Computed values

a 5-layer stack of BN in Ab Ca Bc Ca Ab stacking, sites lettered from the bottom, anions in capitals
functional: rev-vdW-DF2 with spin-orbit coupling
remark: not checked against measurements
CBM energy at the M point referenced to the top-surface vacuum level: -1.622 eV
fraction of the CBM probability density in layer 1 from the bottom: 18 %
fraction of the CBM probability density in layer 2 from the bottom: 21 %
fraction of the CBM probability density in layer 3 from the bottom: 22 %
fraction of the CBM probability density in layer 4 from the bottom: 21 %
fraction of the CBM probability density in layer 5 from the bottom: 18 %

5-layer stack of InSe in AbbA BccB AbbA BccB AbbA stacking, sites lettered from the bottom, anions in capitals
functional: rev-vdW-DF2 with spin-orbit coupling
remark: not checked against measurements
CBM energy at the Γ point referenced to the top-surface vacuum level: -5.057 eV
fraction of the CBM probability density in layer 1 from the bottom: 18 %
fraction of the CBM probability density in layer 2 from the bottom: 22 %
fraction of the CBM probability density in layer 3 from the bottom: 22 %
fraction of the CBM probability density in layer 4 from the bottom: 22 %
fraction of the CBM probability density in layer 5 from the bottom: 18 %

multilayer WSe₂ with 5 layers in AbA-BaB-AbA-BaB-AbA registry, sites lettered from the bottom, anions in capitals
functional: r2SCAN+rVV10
remark: not checked against measurements
E_CBM at wave vector 0.53 × ΓK w.r.t. the vacuum above the top surface: -3.854 eV
fraction of the CBM probability density in layer 1 from the bottom: 8 %
fraction of the CBM probability density in layer 2 from the bottom: 25 %
fraction of the CBM probability density in layer 3 from the bottom: 33 %
fraction of the CBM probability density in layer 4 from the bottom: 25 %
fraction of the CBM probability density in layer 5 from the bottom: 8 %

5-layer stack of MoS2 in AbA BcB CaC BcB AbA stacking, sites lettered from the bottom, anions in capitals
functional: rev-vdW-DF2 with spin-orbit coupling
remark: not checked against measurements
E_CBM at wave vector 0.56 × ΓK w.r.t. the vacuum above the top surface: -4.525 eV
fraction of the CBM probability density in layer 1 from the bottom: 15 %
fraction of the CBM probability density in layer 2 from the bottom: 24 %
fraction of the CBM probability density in layer 3 from the bottom: 22 %
fraction of the CBM probability density in layer 4 from the bottom: 24 %
fraction of the CBM probability density in layer 5 from the bottom: 15 %

5-layer stack of WS2 in AbA BcB CbC AcA CbC stacking, sites lettered from the bottom, anions in capitals
functional: rev-vdW-DF2 with spin-orbit coupling
remark: not checked against measurements
E_CBM at wave vector 0.53 × ΓK w.r.t. the vacuum above the top surface: -4.400 eV
fraction of the CBM probability density in layer 1 from the bottom: 1 %
fraction of the CBM probability density in layer 2 from the bottom: 6 %
fraction of the CBM probability density in layer 3 from the bottom: 30 %
fraction of the CBM probability density in layer 4 from the bottom: 47 %
fraction of the CBM probability density in layer 5 from the bottom: 16 %

a 5-layer stack of GaS in AbbA CaaC AbbA CaaC AbbA stacking, sites lettered from the bottom, anions in capitals
functional: r2SCAN+rVV10
remark: not checked against measurements
CBM energy at the M point referenced to the top-surface vacuum level: -3.883 eV
fraction of the CBM probability density in layer 1 from the bottom: 3 %
fraction of the CBM probability density in layer 2 from the bottom: 22 %
fraction of the CBM probability density in layer 3 from the bottom: 52 %
fraction of the CBM probability density in layer 4 from the bottom: 22 %
fraction of the CBM probability density in layer 5 from the bottom: 3 %